DFT results

We ran r2SCAN+rVV10 with HSE06 band edges on a cubic GaN (110)/CaB2O4 (101) junction and found that its valence band offset Ev(GaN) − Ev(CaB2O4) is 2.26 eV and its conduction band offset Ec(GaN) − Ec(CaB2O4) is -1.95 eV. We ran r2SCAN+rVV10 with dielectric-dependent hybrid r2SCAN band edges on a cubic CuI (100)/AlInAs2 (001) [zincblende (100)] junction, fit 4 (remark: not checked against measurements) and found that its valence band offset Ev(CuI) − Ev(AlInAs2) is 0.32 eV and its conduction band offset Ec(CuI) − Ec(AlInAs2) is 1.67 eV.